ωB97M-V//ωB97X-D3(BJ) run on gas-phase dissociative ionization e⁻ + CpH → Cp⁺ + H + 2 e⁻, parent molecule: cyclopentadiene finished: thermochemical threshold energy at 0 K = 11.75 eV
PBE0-D3(BJ)//ωB97X-D3(BJ) run on the gas-phase dissociative electron attachment e⁻ + GaMe2(OSiH3) → GaMe(OSiH3)⁻ + CH3 (remark: not checked against measurements) finished: thermochemical threshold energy at 0 K = 1.47 eV